A Zn atom (neighbours O at 1.89, 1.95, 1.95 and 2.02 Å; nearest metal Zn at 2.75 Å) in Ga-Zn-O in the amorphous phase (Ga:Zn at. ratio 1:2) (defect-free, quenched sample 7) was studied in r2SCAN ΔSCF (remark: not checked against measurements; a learned potential made the glass), where its XPS chemical shift ΔE_b of the Zn 2p level relative to its mean in the defect-free film equals 0.18 eV.